compound  symmetry  case  method  slip vector length [Å]
Pd1 Si1  Pnma  shear displacement by [010] across the (101) plane, between atomic planes 1.55 Å apart, axes b < a < c  r2SCAN  3.446